Calculated properties

We ran rev-vdW-DF2 on rhombohedral MnInPCl (R3m) and found that its density of states N(E) averaged over approximately E_F ± 0.2 eV is 0.642 states/eV per atom, its average v_F is 2.803 10⁵ m/s, its spin polarization P close to the Fermi level is -52.57 % and its maximum atom-resolved spin moment is 2.758 Bohr magnetons.
We ran DFT (LDA) on a two-dimensional crystal of tetragonal Ta2Te (P4/nmm) (1 ML) and found that its density of states N(E) averaged over approximately E_F ± 0.2 eV is 0.752 states/eV per atom.